First-principles data

Compound & Symmetry & Functional & Result \\
\hline
Y2TeS2 & Immm & r²SCAN+rVV10 & electrons per atom (filled shells, Y 4d) 1.8; electrons per atom (filled shells, Te 5s) 1.7; band centre from the valence band top (filled shells, Te 5s) -9.76 eV; electrons per atom (filled shells, Te 5p) 4.7; band centre from the valence band top (filled shells, Te 5p) -1.16 eV; electrons per atom (filled shells, S 3p) 4.7 \\
Pr3Ni4Ge4 & #71 & r²SCAN & electrons per atom (filled shells, Ge 4p) 3.1; band centre from the Fermi level (filled shells, Ge 4p) -2.79 eV \\
Nb2MoRu & #123 & r²SCAN & electrons per atom (filled shells, Nb 4d) 4.1; band centre from the Fermi level (filled shells, Nb 4d) -2.87 eV; electrons per atom (filled shells, Mo 4d) 5.3; band centre from the Fermi level (filled shells, Mo 4d) -2.41 eV; electrons per atom (filled shells, Ru 4d) 7.3; band centre from the Fermi level (filled shells, Ru 4d) -3.15 eV \\
Y3NiTe & #12 & r²SCAN+rVV10 & electrons per atom (filled shells, Y 4d) 2.1; band centre from the Fermi level (filled shells, Y 4d) -1.79 eV; electrons per atom (filled shells, Ni 3d) 8.8; band centre from the Fermi level (filled shells, Ni 3d) -2.06 eV; electrons per atom (filled shells, Te 5s) 1.7; band centre from the Fermi level (filled shells, Te 5s) -12.40 eV \\
Zr4BN & #74 & r²SCAN & electrons per atom (filled shells, Zr 4d) 2.8; band centre from the Fermi level (filled shells, Zr 4d) -1.93 eV; electrons per atom (filled shells, B 2p) 2.5; band centre from the Fermi level (filled shells, B 2p) -2.17 eV; electrons per atom (filled shells, N 2p) 4.1; band centre from the Fermi level (filled shells, N 2p) -4.91 eV \\
Y4Ni13C4 & #65 & r²SCAN & electrons per atom (filled shells, Y 4d) 2.2; band centre from the Fermi level (filled shells, Y 4d) -2.86 eV; electrons per atom (filled shells, Ni 3d) 8.8; band centre from the Fermi level (filled shells, Ni 3d) -2.16 eV; electrons per atom (filled shells, C 2p) 3.5; band centre from the Fermi level (filled shells, C 2p) -5.58 eV \\
barium carbonate & #15 & r²SCAN & electrons per atom (filled shells, Ba 5p) 6.0; band centre from the valence band top (filled shells, Ba 5p) -10.71 eV; electrons per atom (filled shells, C 2p) 1.4; band centre from the valence band top (filled shells, C 2p) -5.72 eV; electrons per atom (filled shells, O 2p) 4.9; band centre from the valence band top (filled shells, O 2p) -2.94 eV \\
SrY2Rh9 & #166 & r²SCAN & electrons per atom (filled shells, Y 4d) 2.0; band centre from the Fermi level (filled shells, Y 4d) -2.31 eV; electrons per atom (filled shells, Rh 4d) 8.3; band centre from the Fermi level (filled shells, Rh 4d) -2.48 eV \\
KEuMo2O8 & P-1 & r²SCAN & electrons per atom (filled shells, Mo 4d) 3.4; band centre from the valence band top (filled shells, Mo 4d) -3.73 eV; electrons per atom (filled shells, O 2p) 4.7; band centre from the valence band top (filled shells, O 2p) -2.04 eV \\
Y6Zn5In & #71 & r²SCAN & electrons per atom (filled shells, In 5p) 2.8; band centre from the Fermi level (filled shells, In 5p) -1.88 eV \\
gadolinium(III) hydride & #194 & r²SCAN & electrons per atom (filled shells, Gd 5d) 1.9; band centre from the valence band top (filled shells, Gd 5d) -3.51 eV; electrons per atom (filled shells, Gd 4f) 7.1; band centre from the valence band top (filled shells, Gd 4f) -4.76 eV; electrons per atom (filled shells, H 1s) 1.2; band centre from the valence band top (filled shells, H 1s) -3.74 eV \\
Rh2FeAl & P4/mmm & r²SCAN & electrons per atom (filled shells, Rh 4d) 8.5; band centre from the Fermi level (filled shells, Rh 4d) -3.40 eV; electrons per atom (filled shells, Fe 3d) 6.4; band centre from the Fermi level (filled shells, Fe 3d) -4.12 eV; electrons per atom (filled shells, Al 3p) 2.2; band centre from the Fermi level (filled shells, Al 3p) -4.53 eV \\
hexagonal holmium(III) hydride & - & r²SCAN & electrons per atom (filled shells, Ho 5d) 2.0; band centre from the Fermi level (filled shells, Ho 5d) -3.88 eV; electrons per atom (filled shells, H 1s) 1.2; band centre from the Fermi level (filled shells, H 1s) -4.17 eV \\
AgSb2As & #99 & r²SCAN & electrons per atom (filled shells, As 4s) 1.8; band centre from the Fermi level (filled shells, As 4s) -10.82 eV; electrons per atom (filled shells, As 4p) 3.5; band centre from the Fermi level (filled shells, As 4p) -3.41 eV \\
La2IrAl8 & #123 & r²SCAN & electrons per atom (filled shells, La 5d) 2.9; band centre from the Fermi level (filled shells, La 5d) -2.41 eV; electrons per atom (filled shells, La 4f) 0.1; band centre from the Fermi level (filled shells, La 4f) -1.55 eV; electrons per atom (filled shells, Ir 5d) 8.2; band centre from the Fermi level (filled shells, Ir 5d) -3.50 eV \\
LaNiZr2N4 & Cmcm & r²SCAN & electrons per atom (filled shells, La 5d) 1.5; band centre from the Fermi level (filled shells, La 5d) -3.43 eV; electrons per atom (filled shells, La 4f) 0.3; band centre from the Fermi level (filled shells, La 4f) -2.22 eV; electrons per atom (filled shells, Ni 3d) 8.5; band centre from the Fermi level (filled shells, Ni 3d) -2.36 eV \\
Sc3Pd2Zn4 & #12 & r²SCAN & electrons per atom (filled shells, Sc 3d) 2.1; band centre from the Fermi level (filled shells, Sc 3d) -1.80 eV; electrons per atom (filled shells, Pd 4d) 9.4; band centre from the Fermi level (filled shells, Pd 4d) -3.38 eV; electrons per atom (filled shells, Zn 3d) 9.9; band centre from the Fermi level (filled shells, Zn 3d) -7.38 eV \\
Bi2ZnO6 & #136 & r²SCAN & electrons per atom (filled shells, Bi 6s) 1.0; band centre from the Fermi level (filled shells, Bi 6s) -8.94 eV; electrons per atom (filled shells, Bi 6p) 1.1; band centre from the Fermi level (filled shells, Bi 6p) -4.03 eV; electrons per atom (filled shells, Zn 3d) 9.9; band centre from the Fermi level (filled shells, Zn 3d) -3.89 eV \\
CsRbIrF6 & P312 & r²SCAN & electrons per atom (filled shells, F 2p) 5.6; band centre from the valence band top (filled shells, F 2p) -4.40 eV \\
C4H12F3FeN2O4S & #2 & r²SCAN+rVV10 & electrons per atom (filled shells, F 2p) 5.7; band centre from the valence band top (filled shells, F 2p) -3.16 eV \\
Mn2P5O16 & #13 & r²SCAN+U & electrons per atom (filled shells, Mn 3d) 4.8; band centre from the valence band top (filled shells, Mn 3d) -4.75 eV; electrons per atom (filled shells, P 3p) 1.0; band centre from the valence band top (filled shells, P 3p) -6.72 eV; electrons per atom (filled shells, O 2p) 4.9; band centre from the valence band top (filled shells, O 2p) -4.35 eV \\
BaB4O6F2 & #9 & r²SCAN & electrons per atom (filled shells, F 2p) 5.6; band centre from the valence band top (filled shells, F 2p) -3.28 eV \\
BiInTa2O8 & #2 & r²SCAN & electrons per atom (filled shells, Bi 6s) 1.8; band centre from the valence band top (filled shells, Bi 6s) -7.59 eV; electrons per atom (filled shells, Bi 6p) 1.2; band centre from the valence band top (filled shells, Bi 6p) -3.64 eV; electrons per atom (filled shells, In 5s) 0.5; band centre from the valence band top (filled shells, In 5s) -5.21 eV \\
YP2 & #14 & r²SCAN & electrons per atom (filled shells, Y 4d) 2.0; band centre from the Fermi level (filled shells, Y 4d) -3.47 eV; electrons per atom (filled shells, P 3p) 3.6; band centre from the Fermi level (filled shells, P 3p) -3.54 eV \\